With r²SCAN, we obtain for a (11-20) surface slab of Y2PtTe (about 10 Å thick (on the ordered crystal's own axes), with Pd for the outermost Pt) a density of states within about 0.2 eV of the Fermi level of 0.545 states/eV per atom.
With GGA-PBEsol, we obtain for the (0001) surface plane of AmCl3 [P63/m] (6.2 Å film) (remark: doubtful) a density of states within about 0.2 eV of the Fermi level of 2.167 states/eV per atom and a spin polarisation near the Fermi level of 100 %.
With r²SCAN+SOC, we obtain for the (110) surface of Mg2RhAu [Fm-3m] (6.7 Å film) a density of states within about 0.2 eV of the Fermi level of 0.422 states/eV per atom.
With HSE, we obtain for TiNi2Si6 [P-3m1] a density of states within about 0.2 eV of the Fermi level of 0.296 states/eV per atom.